{"compound": "CsInSiS4", "space_group": "P4/nbm", "method": "DFT-HSE06", "theoretical minimum direct band gap [eV]": 4.05}
{"compound": "Y2Zr3O9", "space_group": "P1", "method": "DFT-HSE06", "theoretical minimum direct band gap [eV]": 5.78, "density [g/cc]": 5.66}
{"compound": "TeOF2", "space_group": "P2_1", "method": "DFT-HSE06", "theoretical minimum direct band gap [eV]": 5.78}
{"compound": "Rb3AuO", "space_group": "P6_3/mmc", "method": "r²SCAN+rVV10", "theoretical minimum direct band gap [eV]": 1.23}